r2SCAN+U gives spinel MgCr$_{2}$O$_{4}$ a Debye mean of the sound speeds of 4.65 km/s, a highest sound speed in any direction of 8.50 km/s, a lowest sound speed in any direction of 3.48 km/s, an acoustic impedance of a polycrystal of 35.7 MRayl and a least lattice thermal conductivity at 300 K by Cahill's model of 1.43 W/(m K).